Computed values

Task: estimate the r²SCAN ΔSCF on r²SCAN+rVV10 geometries result for a C atom (in C8H18N2W; bonded to 3 H and C; one of 6 alike) of the adsorbed product of the step O-H* + O-W(NtBu)2(NMe2)* → (O)2W(NtBu)2* + HNMe2 (earlier: W(NtBu)2(NMe2)2 binds at O-H and loses NMe2 as HNMe2) on amorphous SiO2 with a surface OH density of 4.1 nm⁻² (θ = 0.69 nm⁻²) (remark: not checked against measurements; one small patch, and a learned potential made the glass; the surface is metastable, as it has a lower form; the product may have lower forms).
Answer: core-level C 1s binding-energy shift (relative to C bonded to 3 H and C in gaseous W(NtBu)2(NMe2)2) -0.05 eV, initial-state part of the C 1s shift (relative to C bonded to 3 H and C in gaseous W(NtBu)2(NMe2)2) 0.46 eV and final-state (screening) part of the C 1s shift (relative to C bonded to 3 H and C in gaseous W(NtBu)2(NMe2)2) -0.51 eV

Q: What does r²SCAN ΔSCF on r²SCAN+rVV10 geometries give for a C atom (bonded to 2 H and 2 C) of intact adsorbed EtCOOH on adsorbate-free Ru (0001) facet (θ = 0.99 nm⁻²) (remark: not checked against measurements; the hole is probably overscreened in this small cell; a charge-transfer final state, so the main line may lie higher)?
A: The core-level C 1s binding-energy shift (relative to C bonded to 2 H and 2 C in gaseous EtCOOH, after adding the adsorbate-free surface's work function) is -0.49 eV and the final-state (screening) part of the C 1s shift (relative to C bonded to 2 H and 2 C in gaseous EtCOOH, after adding the adsorbate-free surface's work function) is -1.67 eV.

Q: What does HSE06 ΔSCF give for a C atom (bonded to 4 Si at 1.85 to 1.92 Å; 3.1 Å from the defect's centre; 5.3 Å into the 4H-SiC from the interface) at a C vacancy (charge +2; 3.8 Å into the 4H-SiC from the interface) in a stack of SiO2 on 4H-SiC(11-20) (remark: atoms' shifts narrowly missed their lab check; one small model of the interface)?
A: The core-level C 1s binding-energy shift (relative to the mean line inside the 4H-SiC without the defect) is 1.08 eV.

Q: What does PBEsol ΔSCF on r²SCAN+rVV10 geometries give for a C atom (in C4H12NSi; bonded to 3 H and C; one of 3 alike) of the adsorbed product of the step O-H* + SiH2(NHtBu)2 → O-SiH2(NHtBu)* + tBuNH2 on hydroxylated α-Al2O3(0001), with 15.3 bridging OH per nm² (coverage 0.73 per nm²) (remark: not checked against measurements; the product may have lower forms)?
A: The core-level C 1s binding-energy shift (relative to C bonded to 3 H and C in gaseous SiH2(NHtBu)2) is -0.71 eV.

Q: What does r²SCAN ΔSCF on r²SCAN+rVV10 geometries give for a C atom (bonded to 3 H and O) of intact adsorbed SiMe3(OMe) on amorphous HfO2 with 6.7 OH per nm² (coverage 0.84 per nm²) (remark: not checked against measurements; one small patch, and a learned potential made the glass)?
A: The core-level C 1s binding-energy shift (relative to C bonded to 3 H and O in gaseous SiMe3(OMe)) is -0.97 eV, the initial-state part of the C 1s shift (relative to C bonded to 3 H and O in gaseous SiMe3(OMe)) is 0.45 eV and the final-state (screening) part of the C 1s shift (relative to C bonded to 3 H and O in gaseous SiMe3(OMe)) is -1.42 eV.

Task: estimate the r²SCAN ΔSCF on r²SCAN+rVV10 geometries result for a C atom (bonded to O and Ru, and to 3 Mo of the surface) of intact adsorbed RuCpEt(CO)2 on Mo(110) with half a monolayer of O adsorbed at three-fold hollows in a (2×1) pattern (θ = 0.89 nm⁻²) (remark: not checked against measurements).
Answer: core-level C 1s binding-energy shift (relative to C bonded to O and Ru in gaseous RuCpEt(CO)2, after adding the adsorbate-free surface's work function) -2.41 eV, initial-state part of the C 1s shift (relative to C bonded to O and Ru in gaseous RuCpEt(CO)2, after adding the adsorbate-free surface's work function) 0.97 eV and final-state (screening) part of the C 1s shift (relative to C bonded to O and Ru in gaseous RuCpEt(CO)2, after adding the adsorbate-free surface's work function) -3.38 eV

Q: What does RPBE ΔSCF on r²SCAN+rVV10 geometries give for a C atom (in C2H5Ga; bonded to 2 H, C and Ga) of reacted GaEt3 (split into C2H5Ga (on Al and Ru) and 2 × C2H5 (on Ru)) on bare RuAl (110) substrate (θ = 1.00 nm⁻²) (remark: not checked against measurements; other products may be lower)?
A: The core-level C 1s binding-energy shift (relative to C bonded to 2 H, C and Ga in gaseous GaEt3, after adding the adsorbate-free surface's work function) is -0.87 eV.

Q: What does r²SCAN ΔSCF on r²SCAN+rVV10 geometries give for a C atom (in C2F3O2; bonded to 3 F and C) of reacted CF3COOH (split into C2F3O2 (on Si) and H (on N)) on amorphous Si3N4 slab terminated by NH2 (4.3 nm⁻²) and NH (4.3 nm⁻²) (θ = 0.86 nm⁻²) (remark: not checked against measurements; one small patch, and a learned potential made the glass; the surface is metastable, as it has a lower form; other products may be lower; less sure, as electrons probably drifted into a level that the hole pulls down)?
A: The core-level C 1s binding-energy shift (relative to C bonded to 3 F and C in gaseous CF3COOH) is -1.95 eV and the final-state (screening) part of the C 1s shift (relative to C bonded to 3 F and C in gaseous CF3COOH) is -1.09 eV.

Task: estimate the r²SCAN ΔSCF on r²SCAN+rVV10 geometries result for a C atom (bonded to 3 H and N; one of 2 alike) of intact adsorbed HNMe2 on Ir(111) with one fcc-bound O atom per four top-layer Ir atoms (2×2 periodicity) (θ = 0.98 nm⁻²) (remark: not checked against measurements).
Answer: core-level C 1s binding-energy shift (relative to C bonded to 3 H and N in gaseous HNMe2, after adding the adsorbate-free surface's work function) -0.48 eV, initial-state part of the C 1s shift (relative to C bonded to 3 H and N in gaseous HNMe2, after adding the adsorbate-free surface's work function) 1.77 eV and final-state (screening) part of the C 1s shift (relative to C bonded to 3 H and N in gaseous HNMe2, after adding the adsorbate-free surface's work function) -2.25 eV

Task: estimate the PBEsol ΔSCF on r²SCAN+rVV10 geometries result for a C atom (bonded to 3 H and Al, and to Ti of the surface; one of 2 alike) of intact adsorbed AlMe3 on bare TiN (100) substrate (θ = 0.86 nm⁻²) (remark: not checked against measurements; the hole is probably overscreened in this small cell).
Answer: core-level C 1s binding-energy shift (relative to C bonded to 3 H and Al in gaseous AlMe3, after adding the adsorbate-free surface's work function) -2.26 eV

Task: estimate the PBEsol ΔSCF on r²SCAN+rVV10 geometries result for a C atom (bonded to 3 H and N; one of 4 alike) of intact adsorbed SiMe2(NMe2)2 on clean Si-Co-Si trilayer-terminated CoSi2(111) (θ = 0.91 nm⁻²) (remark: not checked against measurements; the hole is probably overscreened in this small cell).
Answer: core-level C 1s binding-energy shift (relative to C bonded to 3 H and N in gaseous SiMe2(NMe2)2, after adding the adsorbate-free surface's work function) 0.00 eV

Task: estimate the PBEsol ΔSCF on r²SCAN+rVV10 geometries result for a C atom (in CH3; bonded to 3 H, and to 2 Rh of the surface) of reacted SiMe3Cl (split into C2H6Si (on Rh), CH3 (on Rh) and Cl (on Rh)) on adsorbate-free Rh (111) facet (θ = 1.01 nm⁻²) (remark: not checked against measurements; other products may be lower).
Answer: core-level C 1s binding-energy shift (relative to C bonded to 3 H and Si in gaseous SiMe3Cl, after adding the adsorbate-free surface's work function) -0.97 eV

Task: estimate the PBEsol ΔSCF on r²SCAN+rVV10 geometries result for a C atom (bonded to 2 H, C and Ru, and to 2 W of the surface) of intact adsorbed (2,4-dimethylpentadienyl)(ethylcyclopentadienyl)ruthenium on adsorbate-free W (110) facet (θ = 0.88 nm⁻²) (remark: not checked against measurements; partly dissociated, with a bond stretched by over 18%).
Answer: core-level C 1s binding-energy shift (relative to C bonded to 2 H, C and Ru in gaseous Ru(EtCp)(dmpd), after adding the adsorbate-free surface's work function) 0.48 eV

Q: What does PBEsol ΔSCF on r²SCAN+rVV10 geometries give for a C atom (bonded to 3 H and O) of intact adsorbed MeOH on adsorbate-free cubic-phase TaN(100) with structural distortion (θ = 0.65 nm⁻²) (remark: not checked against measurements; the thin slab distorts; the surface is metastable, as it has a lower form; the slab is probably too thin, so it may be 0.4 eV off)?
A: The core-level C 1s binding-energy shift (relative to C bonded to 3 H and O in gaseous MeOH, after adding the adsorbate-free surface's work function) is -1.52 eV.

Task: estimate the r²SCAN ΔSCF on r²SCAN+rVV10 geometries result for a C atom (in C3H10NSi; bonded to 3 H and Si; one of 3 alike) of reacted SiMe3(NHSiMe3) (split into C3H9Si (on O) and C3H10NSi (on Zr)) on pristine (-111) facet of m-ZrO2 (θ = 0.75 nm⁻²) (remark: not checked against measurements; other products may be lower).
Answer: core-level C 1s binding-energy shift (relative to C bonded to 3 H and Si in gaseous SiMe3(NHSiMe3)) -0.39 eV, initial-state part of the C 1s shift (relative to C bonded to 3 H and Si in gaseous SiMe3(NHSiMe3)) 0.58 eV and final-state (screening) part of the C 1s shift (relative to C bonded to 3 H and Si in gaseous SiMe3(NHSiMe3)) -0.97 eV

Task: estimate the HSE06 ΔSCF on r²SCAN+rVV10 geometries result for a C atom (bonded to 2 H, O and C; C-O 1.50 Å, C-C 1.50 Å) of intact adsorbed Si(OEt)4 on clean (100) surface of silicon with p(2×2) ordering of buckled dimers (θ = 0.85 nm⁻²) (remark: not checked against measurements; at best metastable, as a reacted form is lower; less sure, as electrons probably drifted into a level that the hole pulls down).
Answer: core-level C 1s binding-energy shift (relative to C bonded to 2 H, O and C in gaseous Si(OEt)4) 0.05 eV

Task: estimate the r²SCAN ΔSCF on r²SCAN+rVV10 geometries result for a C atom (bonded to 3 H and Si; one of 3 alike) of intact adsorbed SiMe3(NMe2) on bare AlN(10-10) (coverage 1.08 per nm²) (remark: not checked against measurements; at best metastable, as a reacted form is lower).
Answer: core-level C 1s binding-energy shift (relative to C bonded to 3 H and Si in gaseous SiMe3(NMe2)) -0.54 eV, initial-state part of the C 1s shift (relative to C bonded to 3 H and Si in gaseous SiMe3(NMe2)) 0.74 eV and final-state (screening) part of the C 1s shift (relative to C bonded to 3 H and Si in gaseous SiMe3(NMe2)) -1.28 eV

Q: What does HSE06 ΔSCF on r²SCAN+rVV10 geometries give for a C atom (bonded to 3 H and Al; one of 2 alike) of intact adsorbed AlMe2Cl on OH-terminated 4H-SiC(0001) (one OH per surface Si atom) (θ = 1.02 nm⁻²) (remark: not checked against measurements; an idealized termination)?
A: The core-level C 1s binding-energy shift (relative to C bonded to 3 H and Al in gaseous AlMe2Cl) is -2.34 eV.

Q: What does PBEsol ΔSCF on r²SCAN+rVV10 geometries give for a C atom (in C5MoO5; bonded to O and Mo; one of 5 alike) of reacted Mo(CO)6 (split into C5MoO5 (on Ge) and CO (on Ge)) on bare Ge(100), with buckled dimers (p(2×2)) (coverage 0.78 per nm²) (remark: not checked against measurements; other products may be lower; less sure, as electrons probably drifted into a level that the hole pulls down)?
A: The core-level C 1s binding-energy shift (relative to C bonded to O and Mo in gaseous hexacarbonylmolybdenum) is -2.10 eV.

Q: What does PBEsol ΔSCF on r²SCAN+rVV10 geometries give for a C atom (bonded to H and 2 C) of intact adsorbed hexafluoroacetylacetone (enol) on bare C54-TiSi2(001) (coverage 0.64 per nm²) (remark: not checked against measurements; the thin slab distorts; the surface is metastable, as it has a lower form)?
A: The core-level C 1s binding-energy shift (relative to C bonded to H and 2 C in gaseous Hhfac, after adding the adsorbate-free surface's work function) is -3.28 eV.

Q: What does r²SCAN ΔSCF on r²SCAN+rVV10 geometries give for a C atom (in C10H14InO4; bonded to H and 2 C; one of 2 alike) of the adsorbed product of the step O-H* + In(acac)3 → O-In(acac)2* + Hacac on amorphous InGaZnO4 with 6.9 OH per nm² (coverage 0.86 per nm²) (remark: not checked against measurements; one small patch, and a learned potential made the glass; the surface is metastable, as it has a lower form; the product may have lower forms)?
A: The core-level C 1s binding-energy shift (relative to C bonded to H and 2 C in gaseous In(acac)3) is -0.59 eV, the initial-state part of the C 1s shift (relative to C bonded to H and 2 C in gaseous In(acac)3) is 0.32 eV and the final-state (screening) part of the C 1s shift (relative to C bonded to H and 2 C in gaseous In(acac)3) is -0.91 eV.